Computed values

Q: What does HISS give for a near-interface O vacancy complexed with 2 F atoms at SiO2/GaN(1-100) (0.7 Å into the a-SiO2 from interface 1) (remark: one site in one model; shallow levels aren't counted)?
A: The energetically favoured charge state with E_F at the top of the GaN valence band is 1 e and the stable charge state for the Fermi level at the GaN conduction band minimum is 0.00 e.